Compound  Space group  System  Method  Remark  Result
ZrTe2(110) slab  #12  t_film = 10.7 Å  TM  doubtful: it includes the strain energy of another functional's geometry  surface energy 0.80 J/m2
LaYAgZn  P4mm  Zr substituting for Y, 1 in 8  HSE03  -  density of states within about 0.4 eV of the Fermi level 0.800 states/eV per atom